We ran HSE06 (partly with r2SCAN force constants) + T-matrix and Boltzmann transport on substitutional chlorine on the phosphorus site in zinc-blende gallium phosphide (F-43m) (neutral, Cl relaxed off-center, defect concentration 1 × 10²⁰ cm⁻³) (remark: the same calculation in r2SCAN missed its lab check; rough, as an atom is too loosely held to be harmonic) and found that its lattice thermal conductivity at 300 K with defect scattering from the mass difference only is 113 W/m·K and its κ_lat at 300 K with the defect modeled as a pure force-constant perturbation is 23.8 W/m·K.
When substitutional iron on the gallium site in alpha-gallium oxide (1 × 10^20 defects per cm^3, each with charge +2 and 3 unpaired electrons, no scattering by free carriers, mean over crystal directions) is calculated with HSE06 (partly with r2SCAN force constants) + T-matrix and Boltzmann transport (remark: the same calculation in r2SCAN missed its lab check on dopants that give free carriers; leaves out scattering by the defect's spin or reorientation), the lattice thermal conductivity at 300 K with defect scattering from the mass difference only is 14.6 W/m·K.